We ran r²SCAN ΔSCF on r²SCAN+rVV10 geometries on a surface Cu atom (bonded to 9 Cu, and to N of the adsorbate; 0.3 Å above the adsorbate-free surface's top heavy atom; Cu-Cu 2.52 to 2.71 Å, Cu-adsorbate N 2.34 Å) beside intact adsorbed W(NtBu)2(NMe2)2 on bare (111)-oriented copper surface (coverage = 0.67/nm2) (remark: its lab check passed, but had no case like this) and found that its Cu 2p3/2 BE (vs. EF, one-point calibration to experiment) is 932.54 eV, its Cu 2p3/2 CLS relative to the substrate component is -0.26 eV, its initial-state contribution to the Cu 2p3/2 core-level shift relative to the substrate peak is -0.33 eV and its Cu 2p3/2 XPS shift due to final-state effects, measured from the substrate's own peak is 0.07 eV.
When a C atom (in C4H13HfN2O; bonded to 3 H and N; one of 4 alike) of the adsorbed product of the step O-Hf(NMe2)3* + H2O → O-Hf(NMe2)2(OH)* + HNMe2 (earlier: Hf(NMe2)4 binds at O-H and loses NMe2 as HNMe2) on amorphous HfO2 with 6.7 OH per nm² (coverage 0.84 per nm²) is calculated with PBEsol ΔSCF on r²SCAN+rVV10 geometries (remark: not checked against measurements; one small patch, and a learned potential made the glass; the product may have lower forms), the C 1s core-level shift (CLS) vs. C bonded to 3 H and N in gas-phase TDMAH, averaged over 8 such atoms is -0.97 eV.
We ran TASK on an N dangling bond (backed by two Si and one Ga) with added H near the interface of Si3N4 on the polar faces of Al0.25Ga0.75N (1.4 Å into the amorphous Si3N4 from interface 1, the metal face, (0001), of Al0.25Ga0.75N against Si3N4) (remark: one site in one model; shallow levels aren't counted; a lower structure may be missing; the defect moves or rebonds away from this site; the carrier is trapped on other atoms nearby) and found that its most stable defect charge state with the Fermi energy at the valence-band maximum of Al0.25Ga0.75N is 1 e and its stable charge state for the Fermi level at the Al0.25Ga0.75N conduction band minimum is 0.00 e.
When the band of the symmetric Mo-Cl stretch of Cl bonded to Mo (one mode per cell) at the reacting site after the step MoO2Cl2 → MoOCl2* + O* on bare Pt(111) (1.1 nm² cell) is calculated with rev-vdW-DF2 (remark: not checked against measurements; the product may have lower forms), the out-of-plane IR intensity per cell is 18 km/mol.
We ran HSE06 on r²SCAN geometries on an In atom (bonded to 6 O; 3.73 Å from the defect) at an O vacancy holding one H (charge -1; as H on metal; the missing O was bonded to 3 In and 1 Ga; nearest metals In at 2.0 Å, Ga at 2.1 Å, In at 2.2 Å, In at 2.2 Å and Zn at 3.3 Å) in In-Ga-Zn oxide (amorphous, 3:1:2 metal atomic ratio) (remark: such values missed their lab check, which had only other elements; a learned potential made the glass; it may ionize in a larger cell; metals trap two of the electrons, and in HSE06 such forms are almost never as stable as charge +1) and found that its ¹¹⁵In nuclear quadrupole coupling constant (C_Q) is -431 MHz.
We ran rev-vdW-DF2 on AlH(CH3)2(ads) on RuAl(100) (Al-term., 6.5 CH3/nm² preadsorbed) (surface cell area 1.07 nm²) and found that its net adsorbate charge (Bader partitioning of the electron density) is -0.27 e, its ΔΦ (after minus before adsorption) is -0.19 eV and its largest harmonic frequency of the adsorbed species is 3071 cm⁻¹.
When Hf on Al's site next to a vacancy of N in wurtzite AlN [P63mc] (charge 0, spin 1, about Cs symmetry, nucleus: Al with 3 N at 1.89 to 1.92 Å, 2.84 Å from the atom with the most spin) is calculated with PBEsol on HSE06 geometries (remark: the isotropic part lacks core polarization), the ²⁷Al isotropic hyperfine coupling constant is 81.2 MHz and the ²⁷Al dipolar hyperfine coupling b (A∥ = a_iso + 2b) is 7.51 MHz.
When an In atom (bonded to 6 O at 2.05 to 2.60 Å) in In-Ga-Zn oxide (amorphous, 1:3:6 metal atomic ratio) (defect-free, melt-quenched sample 5) is calculated with r²SCAN (remark: such values missed their lab check, which had only other elements; a learned potential made the glass), the ¹¹⁵In nuclear quadrupole coupling constant (C_Q) is -333 MHz and the asymmetry parameter of the nuclear quadrupole interaction is 0.27.
When He trapped at a vacancy of N in Ti2N [P42/mnm] (nearest neighbors of He: 4 Ti) is calculated with r²SCAN, the He Bader charge is -0.20 e and the He Bader volume is 4.6 Å³.
We ran HSE06-D3(BJ)//r²SCAN+rVV10 on the reaction FeCl* + 2 F* → Fe vacancy + FeF2Cl(g) at a top Fe atom (originally bonded to 5 F) on FeF3(01-12) at its fivefold site (1.33 nm² surface cell) (remark: not checked against measurements; a state may be metastable) and found that its desorption energy of the volatile etch product is 4.05 eV.
We ran HSE06 on r²SCAN geometries on an O atom (bonded to 1 Ga and 3 Zn; 3.75 Å from the defect) at interstitial H (charge -1; as a hydroxyl; nearest metals Zn at 2.4 Å, Zn at 2.4 Å, Zn at 2.7 Å, Zn at 2.9 Å and Ga at 3.3 Å) in Ga-Zn-O in the amorphous phase (Ga:Zn at. ratio 1:2) (remark: such values missed their lab check; a learned potential made the glass; metals trap two of the electrons, and in HSE06 such forms are almost never as stable as charge +1; includes a lasting rearrangement of the glass; the sign means little, as η is near 1) and found that its ¹⁷O C_Q is -2.78 MHz.
When vacancy-mediated silicon diffusion in W [Pm-3n] (on the W sublattice, in a pair with one W vacancy) is calculated with RPBE on r²SCAN geometries (remark: not checked against measurements), the activation energy for migration within the (001) plane is 2.51 eV, the upper-bound activation energy for migration in three dimensions is 2.65 eV, the E_saddle,max (solute hops) − E_min (solute–vacancy pair) is 1.31 eV and the solute–vacancy binding energy (positive = attractive) is 0.26 eV.